* Y-doped polar orthorhombic Hf0.5Zr0.5O2 (Pca2₁) with Y on 6.25% of cation sites and charge-compensating vacancies on 1.56% of O sites, one Hf15Zr15Y2O63 quasi-random supercell as a single-domain (001) film, equibiaxial strain of +2%, Voigt axes set with 1 on the long axis and 3 on the polarization vector counted from the fluorite structure: DFT (LDA) (remark: not checked against measurements) C11 311 GPa, C22 367 GPa, C33 343 GPa, C23 116 GPa, C13 101 GPa, C12 109 GPa
* polar o-Hf0.5Zr0.5O2 with 6.25% of the cations replaced by Ti, one Hf15Zr15Ti2O64 quasi-random supercell as a single-domain (111) film, equibiaxial strain of -2%, Voigt axes set with 1 on the long axis and 3 on the polarization vector counted from the fluorite structure: DFT-r2SCAN (remark: not checked against measurements) C11 406 GPa, C22 411 GPa, C33 394 GPa, C23 134 GPa, C13 121 GPa, C12 162 GPa
* polar orthorhombic (Pca21) Hf0.5Zr0.5O2 with Sc on 6.25% of the cation sites and compensating vacancies on 1.56% of the O sites, (111) film at 0% biaxial strain, one quasi-random Hf15Zr15Sc2O63 cell, single domain, axis 1 the long one and 3 along the polarization as counted from fluorite: DFT (LDA) (remark: not checked against measurements) C11 401 GPa, C22 397 GPa, C33 393 GPa, C23 138 GPa, C13 132 GPa, C12 167 GPa
* polar o-ZrO2 with 9.38% of the cations replaced by Ge, fully relaxed, one Zr29Ge3O64 special quasirandom structure (SQS), single-domain, x_1 along the long axis and x_3 along P, with P referenced to fluorite: DFT-HSE06 (remark: not checked against measurements; the polar phase is strongly distorted) C11 232 GPa, C22 377 GPa, C33 385 GPa, C23 139 GPa, C13 67 GPa, C12 104 GPa
* GaN (wurtzite), Ca content 16.7% and Hf content 16.7% of cation sites, single-domain, fully relaxed Ga32Ca8Hf8N48 supercell, one special quasi-random structure: DFT-PBEsol (remark: not checked against measurements) C11 236 GPa, C12 120 GPa, C13 108 GPa, C33 210 GPa, C44 63 GPa
* Pca2₁ ZrO2 with 6.25% La on cation sites and compensating vacancies on 1.56% of O sites, dopants filling adjacent cation planes perpendicular to the b axis in turn, zero stress, Zr30La2O63 supercell, single domain, axis 1 ∥ long axis, axis 3 ∥ P (fluorite reference): DFT-r2SCAN (remark: not checked against measurements) C11 314 GPa, C22 359 GPa, C33 359 GPa, C23 124 GPa, C13 94 GPa, C12 123 GPa
* polar orthorhombic (Pca21) Hf0.5Zr0.5O2 with Ga on 6.25% of the cation sites and compensating vacancies on 1.56% of the O sites, (001) film at +2% biaxial strain, one quasi-random Hf15Zr15Ga2O63 cell, single domain, axis 1 the long one and 3 along the polarization as counted from fluorite: DFT-r2SCAN (remark: not checked against measurements) C11 179 GPa, C22 346 GPa, C33 353 GPa, C23 110 GPa, C13 53 GPa, C12 48 GPa
* In-doped wurtzite GaN with In on 33.3% of cation sites, single-domain (0001) epitaxial film, +3% biaxial strain, alloy modeled by one Ga32In16N48 SQS: DFT-r2SCAN (remark: not checked against measurements) C11 258 GPa, C12 86 GPa, C13 86 GPa, C33 269 GPa, C44 82 GPa
* Pca2₁ HfO2 with 12.5% Al on cation sites and compensating vacancies on 3.12% of O sites, dopants filling adjacent cation planes perpendicular to the b axis in turn, zero stress, Hf28Al4O62 supercell, single domain, axis 1 ∥ long axis, axis 3 ∥ P (fluorite reference): DFT-PBEsol (remark: not checked against measurements) C11 337 GPa, C22 358 GPa, C33 344 GPa, C23 117 GPa, C13 102 GPa, C12 131 GPa
* wurtzite ZnO with 6.25% uncompensated vacancies on the oxygen sublattice, relaxed lattice, Zn48O45 simulation cell, single ferroelectric domain: r2SCAN+rVV10 (remark: not checked against measurements) C11 199 GPa, C12 117 GPa, C13 100 GPa, C33 203 GPa, C44 39 GPa
* Al,Nb-codoped polar orthorhombic HfO2 (Pca2₁) with 6.25% Al and 6.25% Nb on the cation sites, one Hf28Al2Nb2O64 quasi-random supercell as a single-domain (001) film, equibiaxial strain of -2%, Voigt axes set with 1 on the long axis and 3 on the polarization vector counted from the fluorite structure: r2SCAN+rVV10 (remark: not checked against measurements) C11 455 GPa, C22 413 GPa, C33 424 GPa, C23 154 GPa, C13 134 GPa, C12 193 GPa
* Y-doped polar orthorhombic ZrO2 (Pca2₁) with Y on 6.25% of cation sites and charge-compensating vacancies on 1.56% of O sites, one Zr30Y2O63 quasi-random supercell as a single-domain (001) film, equibiaxial strain of 0%, Voigt axes set with 1 on the long axis and 3 on the polarization vector counted from the fluorite structure: DFT (LDA) (remark: not checked against measurements) C11 380 GPa, C22 382 GPa, C33 371 GPa, C23 133 GPa, C13 131 GPa, C12 163 GPa
* GaN (wurtzite), Mg content 25% and Zr content 25% of cation sites, single-domain, fully relaxed Ga24Mg12Zr12N48 supercell, one special quasi-random structure: r2SCAN+rVV10 (remark: not checked against measurements) C11 252 GPa, C12 130 GPa, C13 116 GPa, C33 173 GPa, C44 75 GPa
* polar o-Hf0.5Zr0.5O2 with 6.25% of the cations replaced by Te, fully relaxed, one Hf15Zr15Te2O64 special quasirandom structure (SQS), single-domain, x_1 along the long axis and x_3 along P, with P referenced to fluorite: DFT-PBEsol (remark: not checked against measurements) C11 361 GPa, C22 367 GPa, C33 360 GPa, C23 125 GPa, C13 114 GPa, C12 147 GPa
* polar orthorhombic (Pca21) ZrO2 with Ge on 12.5% of the cation sites, with the dopants clustered on neighbouring sites, stress-free, Zr28Ge4O64 cell, single domain, axis 1 the long one and 3 along the polarization as counted from fluorite: r2SCAN+rVV10 (remark: not checked against measurements) C11 310 GPa, C22 380 GPa, C33 377 GPa, C23 135 GPa, C13 95 GPa, C12 132 GPa
* polar orthorhombic (Pca21) HfO2 with Ce on 6.25% of the cation sites, stress-free, one quasi-random Hf30Ce2O64 cell, single domain, axis 1 the long one and 3 along the polarization as counted from fluorite: DFT-r2SCAN (remark: not checked against measurements) C11 370 GPa, C22 406 GPa, C33 399 GPa, C23 135 GPa, C13 111 GPa, C12 146 GPa
* Hf-substituted wurtzite Al0.75Sc0.25N (cation-site fraction 12.5%) with compensating cation vacancies (cation-site fraction 4.17%), single-domain, fully relaxed Al28Sc12Hf6N48 supercell, one special quasi-random structure: DFT-PBEsol (remark: not checked against measurements) C11 271 GPa, C12 157 GPa, C13 126 GPa, C33 165 GPa, C44 107 GPa
* polar orthorhombic (Pca21) HfO2 with Ca on 3.12% of the cation sites and compensating vacancies on 1.56% of the O sites, (111) film at +1% biaxial strain, one quasi-random Hf31CaO63 cell, single domain, axis 1 the long one and 3 along the polarization as counted from fluorite: DFT (LDA) (remark: not checked against measurements) C11 384 GPa, C22 395 GPa, C33 392 GPa, C23 132 GPa, C13 123 GPa, C12 152 GPa
* wurtzite AlN with Be on 12.5% of the cation sites and Ti on 12.5% of the cation sites, stress-free, one quasi-random Al36Be6Ti6N48 cell, single domain: DFT-r2SCAN (remark: not checked against measurements) C11 367 GPa, C12 141 GPa, C13 121 GPa, C33 288 GPa, C44 115 GPa
* wurtzite GaN with Mg on 8.33% of the cation sites and Zr on 8.33% of the cation sites, (0001) film at +2% biaxial strain, one quasi-random Ga40Mg4Zr4N48 cell, single domain: DFT-PBEsol (remark: not checked against measurements) C11 276 GPa, C12 104 GPa, C13 93 GPa, C33 268 GPa, C44 84 GPa
* Ga-doped polar orthorhombic ZrO2 (Pca2₁) with Ga on 6.25% of cation sites and charge-compensating vacancies on 1.56% of O sites, one Zr30Ga2O63 quasi-random supercell as a single-domain (001) film, equibiaxial strain of -3%, Voigt axes set with 1 on the long axis and 3 on the polarization vector counted from the fluorite structure: DFT (LDA) (remark: not checked against measurements) C11 436 GPa, C22 411 GPa, C33 447 GPa, C23 171 GPa, C13 150 GPa, C12 225 GPa
* polar orthorhombic (Pca21) ZrO2 with Be on 3.12% of the cation sites and compensating vacancies on 1.56% of the O sites, (001) film at +2% biaxial strain, one quasi-random Zr31BeO63 cell, single domain, axis 1 the long one and 3 along the polarization as counted from fluorite: DFT-r2SCAN (remark: not checked against measurements) C11 186 GPa, C22 327 GPa, C33 324 GPa, C23 96 GPa, C13 51 GPa, C12 49 GPa
* polar orthorhombic (Pca21) Hf0.25Zr0.75O2 with Ba on 6.25% of the cation sites and compensating vacancies on 3.12% of the O sites, stress-free, one quasi-random Zr23Hf7Ba2O62 cell, single domain, axis 1 the long one and 3 along the polarization as counted from fluorite: DFT-PBEsol (remark: not checked against measurements) C11 329 GPa, C22 306 GPa, C33 318 GPa, C23 101 GPa, C13 100 GPa, C12 122 GPa
* Gd-doped wurtzite AlN with Gd on 33.3% of cation sites, single-domain (0001) epitaxial film, -1% biaxial strain, alloy modeled by one Al32Gd16N48 SQS: r2SCAN+rVV10 (remark: not checked against measurements) C11 248 GPa, C12 132 GPa, C13 124 GPa, C33 251 GPa, C44 60 GPa